DFT results

Compound  Space group  System  Functional  Remark  Result
MnMgO4  #2  -  HSE  -  computed least direct gap 1.19 eV
Hf4Zr8C8S5  R3m  -  r²SCAN  -  density 7.45 g/cm³; energy above competing phases 65 meV/atom; cohesive energy 7.21 eV/atom; states at Fermi level 0.31 per eV per atom
Y2BiO  P4/nmm  (001) surface  r²SCAN  -  surface energy 0.65 J/m2
LiFeO2  Cmc21  (012) surface  r²SCAN  perhaps lowered by a distortion  surface energy 1.12 J/m2
OsBaF6  #148  -  r²SCAN  -  density 6.39 g/cm³; energy above competing phases -9 meV/atom; cohesive energy 4.76 eV/atom
FePd3Tl  Cmmm  (010) surface, slab: large  r²SCAN  -  adsorption energy of H by r2SCAN 0.27 eV; adsorption energy of O by r2SCAN 2.06 eV; adsorption energy of H less that of O by r2SCAN -1.79 eV
(0001) ZnCa2LiAsTe2 surface  #160  -  r²SCAN  -  surface energy 0.38 J/m2
(11-22) PtRbCs surface  #194  -  r²SCAN+rVV10  perhaps lowered by a distortion  surface energy 0.34 J/m2
CoLaSb2  #129  -  r²SCAN  -  volume 24.8 Å³/atom
Pb2Bi2Cu2O4TeSe  P4mm  -  r²SCAN+rVV10  -  volume 18.7 Å³/atom
Zr10Pb3B16  P3m1  -  r²SCAN  -  energy above competing phases 39 meV/atom; cohesive energy 6.56 eV/atom; states at Fermi level 0.17 per eV per atom
LuAsO4  I41/amd  -  r²SCAN  -  shear modulus 68 GPa; Young's modulus 177 GPa